Computed values

Within PBEsol + spin-orbit coupling + Landauer transport, F at the Σ17 [001] (530) STGB in W (bcc) (dopant on W site, 1.14 dopant atoms/nm²) (remark: the same calculation in r2SCAN missed its lab check on pure metals' clean boundaries; may not be converged) is found to have a solute-induced increase in specific grain boundary resistance of -0.060 fΩ m², an ASR (area-specific resistance) of 1.56 fΩ m², a R̄ of 55.0 % and a Landauer conductance per unit cross-sectional area of 0.3514 ×10¹⁵ S/m².